First-principles data

LDA run on SnHgSe2 (R3m), sheet, 3 layers finished: cleaving energy = 0.35 J/m²
rVV10 run on HfZrS2Te2 (C2/m, #12), nanosheet, 2-layer slab finished: cleaving energy = 0.38 J/m²